First-principles data

Formula & Symmetry & System & Theory & Remark & Result \\
\hline
NO on Co(0001) & - & - & optB88-vdW//rev-vdW-DF2 & the same calculation in rev-vdW-DF2 missed its lab check & adsorption energy, with more negative values meaning stronger binding -2.60 eV; formation energy relative to NH3(g), H2O(g) and H2(g) 1.49 eV \\
methylated silica glass (SiCOH) with three Si atoms per methyl group (simulation cell Si30C10O55H30) & - & one N2 molecule, diffusion bottleneck in a single cell, its center 1.83 Å from the closest atom of the guest-free glass, closest contact d(N–H) = 2.46 Å & PBE0-D3(BJ) on r2SCAN+rVV10 geometries & not checked against measurements; the glass is a bond-switching model & percolation barrier for permeation through the glass, measured from the free gas 0.41 eV; diffusion energy barrier ΔE_diff (top of the easiest pathway through the glass, with the lowest-energy site as zero) 0.64 eV \\
α-Si3N4 & - & silver atom occupying a silicon lattice site (Ag_Si), substitutional on Wyckoff letter c (multiplicity 6), nitrogen coordination number 4, mean neighbour distance 1.74 Å & DD-RSH-CAM & - & shortest Ag–N bond length, q = -2 2.05 Å; Ag dopant offset from the lattice site at q = -2 0.19 Å; shortest Ag–N bond length, q = -3 2.08 Å; Ag dopant offset from the lattice site at q = -3 0.67 Å \\
a-SiBCN containing 8 at.% H (Si28B24N54C8H10 cell) & - & reaction B-C + H2 → B-H + H-C of one molecule with one B-C bond, at one representative 1.57 Å B–C bond, attacked B coordinated by 2 N and 1 C, leaving C by 2 B and 2 Si at 108°, 113° and 114° to that bond & r2SCAN+rVV10 & this method missed its lab check on reaction energies; the glass is a bond-switching model; this glass's gap and easiest reactions may be those of defects & change in Gibbs free energy on reaction at 1 bar per gaseous species and 25 °C 0.64 eV; change in Gibbs free energy on reaction at 1 bar per gaseous species and 400 °C 1.14 eV; change in Gibbs free energy on reaction at 1 bar per gaseous species and 900 °C 1.82 eV \\
reaction of SiCl2(OH)-Cl with F⁻ in water that breaks the Si–Cl bond & - & with 3 extra explicit water molecules and 1 M etchant, via an associative route & ωB97M-V/C-PCM//B3LYP-D4 & this method missed its lab check & Gibbs free energy barrier at 25 °C (largest rise from the reactants or any preceding minimum) 30.6 kJ mol⁻¹; log10(k_Eyring/s⁻¹) per bond at 25 °C with 1 mol/L etchant 7.4 \\
H/Ge(110) surface, H-covered everywhere but the reaction site & - & reaction GeH4(g) → GeH3* + H* (dissociative adsorption) at two bonded surface atoms (bare Ge and bare Ge), A = 1.36 nm² per surface cell & HSE06-D3(BJ)//r2SCAN+rVV10 with a CCSD(T) cluster correction & r2SCAN+rVV10 missed its lab check on barriers & surface reaction barrier from the adsorbed reactant, E_act 0.94 eV; E_TS − E(separated reactants) 0.60 eV; backward reaction barrier 2.48 eV; ΔE‡_overall, largest rise from any state to a subsequent one 0.94 eV \\
MoNBr2(ad) → MoNBr(ad) + Br(ad) on β-Mo2N(001) (Mo/N-terminated) & - & - & r2SCAN+rVV10//rev-vdW-DF2 & the same calculation in rev-vdW-DF2 missed its lab check; the saddle has no imaginary mode on a rigid slab; an earlier saddle may be higher & forward barrier E_a,fwd, referenced to the adsorbed reactant 0.15 eV \\
Cu & Fm-3m, cubic & Cl trapped at a vacancy & r2SCAN meta-GGA & not checked against measurements; the small cell strains the interstitial, raising its energy & log₁₀ c_v for 50% Cl trapping at 100 °C (c_v in vacancies per host atom) -49.5; log₁₀ c_v for 50% Cl trapping at 400 °C (c_v in vacancies per host atom) -28.0; log₁₀ c_v for 50% Cl trapping at 800 °C (c_v in vacancies per host atom) -18.1 \\
clean Si(001)-(2×1) surface & - & band of the bend of SiH bonded to three Si (2 modes per cell) at the reacting site after the step GeH4(g) → GeH3* + H* (at the two atoms of one dimer (bare Si and bare Si)), in-plane cell area of 2.4 nm² & rev-vdW-DF2 & the product may have lower forms & harmonic band position averaged over modes with intensities as weights 591 cm-1 \\
AlN(0001) with 0.75 ML NH2 + 0.25 ML NH3 on the surface Al atoms & - & reaction N-H* + Ru(dmpd)2 → N-Ru(dmpd)* + Hdmpd (Ru(dmpd)2 = bis(2,4-dimethylpentadienyl)ruthenium), surface cell area 1.00 nm², p = 10 Pa & transition-state theory on optB88-vdW//r2SCAN+rVV10 & r2SCAN+rVV10 missed its lab check on sticking probabilities; a lower path may exist; the polar slab has an unscreened field & Arrhenius activation energy for reaction from the adsorbed state (250 °C) 2.48 eV; log10(k/s⁻¹) from the adsorbed state at 250 °C -11.2; decadic logarithm of the reverse reaction rate constant, k in s⁻¹, at 250 °C 7.0; log10 of the reaction probability per surface collision at 250 °C -21.2 \\
Y-doped m-ZrO2 (P21/c), 12.5 cat% Y, with 3.12% compensating O vacancies & - & cell and ions relaxed to zero stress, single Zr28Y4O62 SQS cell & r2SCAN meta-GGA & not checked against measurements; a more distorted form of the stress-free polar phase is lower & ΔE relative to the polar Pca2_1 phase -42.5 meV per formula unit \\
heterostructure of two (110)-oriented body-centered cubic molybdenum leads separated by 4 atomic planes of (001)-oriented HfN in the rock-salt structure & - & bottom-up layer order, 7:5:7 surface meshes in the common cell, largest strain 1.7%, in-plane misorientation of close-packed rows 9° between layers 1 and 2 and 9° between layers 2 and 3 & r2SCAN + Landauer transport & this method missed its lab check on sharp joins of pure metals; an idealized interface & Sharvin-corrected specific resistance 3.23 fΩ m²; average reflection probability R 78.7 %; G/A (Landauer) 0.2437 ×10¹⁵ S/m² \\